With optB86b-vdW on r²SCAN geometries, we obtain for Mo migration by the vacancy mechanism in Ta2AlC in P63/mmc (on Al's site, paired with a vacancy of Al) (remark: the same calculation in r2SCAN missed its lab check) an activation energy of diffusion at a fixed vacancy concentration of 1.30 eV.

Calculations on Pt on C's site in C in Fd-3m (charge +1, spin 1/2, about C3v symmetry, nucleus: C with 4 C at 1.50 to 1.56 Å and 1 Pt at 2.52 Å, 1.5 Å from the atom with the most spin, mean of 3 alike) with DD-PBE0 on HSE06 geometries yield an isotropic ¹³C hyperfine coupling a of -16.9 MHz, an axial ¹³C hyperfine coupling b (A∥ = a + 2b) of 1.01 MHz and a net spin on the atom (in its Voronoi cell) of 0.001 electrons.